crystal & theory & remark & result \\
\hline
I-43d Th3P4(100) on I-42d CuAlTe2(001), fit 2 & r²SCAN+rVV10 with HSE06 band edges & - & VBO (Th₃P₄ − CuAlTe₂) -0.337 eV; CBO (Th₃P₄ − CuAlTe₂) -1.90 eV \\
TiO₂ (100) (P4₂/mnm) covered by AlTaO₄ (010) (Pbcn) & r²SCAN+rVV10 with HSE06 band edges & - & VBO (AlTaO₄ − TiO₂) 0.246 eV; CBO (AlTaO₄ − TiO₂) 1.85 eV \\
HfSSe on Mo0.25W0.75Te2 & r²SCAN+rVV10 with HSE06 band edges & unreliable, as it has next to no gap; this method failed a lab check: barrier for holes & VBO (Mo₀.₂₅W₀.₇₅Te₂ − HfSSe) 1.27 eV \\
In0.125Al0.875N/AlN on GaN(0001) & HSE06+SOC & - & CBO (AlN − In₀.₁₂₅Al₀.₈₇₅N) 0.763 eV; calculated band gap of In₀.₁₂₅Al₀.₈₇₅N 4.34 eV; calculated band gap of AlN 5.08 eV \\
ZnSb (100) (Pbca) covered by NbPd₃ (001) (I4/mmm) & r²SCAN+rVV10 & this method failed a lab check: work of separation & work of separation 2.84 J/m² \\
AlInAs₂ (112) (P-4m2) [zincblende (110)] covered by YB₂ (10-11) (P6/mmm) & r²SCAN+rVV10 & this method failed a lab check: work of separation & work of separation 1.67 J/m² \\
AlP (110) (F-43m) covered by Ni₂Si (101) (Pnma) & r²SCAN+rVV10 & this method failed a lab check: work of separation & work of separation 2.18 J/m² \\
In₀.₆₈₇₅Ga₀.₃₁₂₅As/In₀.₃₇₅Al₀.₆₂₅As₀.₈₇₅Sb₀.₁₂₅ heterostructure, (001) orientation, at the in-plane lattice constant of In₀.₅Al₀.₅As & HSE06+SOC & - & CBO (In₀.₃₇₅Al₀.₆₂₅As₀.₈₇₅Sb₀.₁₂₅ − In₀.₆₈₇₅Ga₀.₃₁₂₅As) 0.766 eV; VBO (In₀.₆₈₇₅Ga₀.₃₁₂₅As − In₀.₃₇₅Al₀.₆₂₅As₀.₈₇₅Sb₀.₁₂₅) 0.157 eV; calculated band gap of In₀.₆₈₇₅Ga₀.₃₁₂₅As 0.479 eV; calculated band gap of In₀.₃₇₅Al₀.₆₂₅As₀.₈₇₅Sb₀.₁₂₅ 1.40 eV \\
ZnS (10-10) (P6₃mc) [4H polytype] covered by Ba₂Bi₂O₅ (100) (P2₁/c) & r²SCAN+rVV10 with HSE06 band edges & - & VBO (Ba₂Bi₂O₅ − ZnS) 0.476 eV; CBO (Ba₂Bi₂O₅ − ZnS) -0.237 eV \\
Fd-3m YPt2(110) on P-3m1 Mg3Nb6O11(11-20) & r²SCAN+rVV10 with HSE06 band edges & this method failed a lab check: a barrier's change between two metals on one substrate & ΦBn 0.778 eV; ΦBp 0.403 eV \\
HfS₃ (001) (P2₁/m) covered by C (0001) (P6₃/mmc) & r²SCAN+rVV10 & - & shortest nearest-neighbor distance across the interface 3.29 Å; dipole potential step across the interface -0.758 eV \\
YN (100) (Fm-3m) covered by Cu₁₅Si₄ (100) (I-43d) & r²SCAN+rVV10 & this method failed a lab check: work of separation & work of separation 2.14 J/m² \\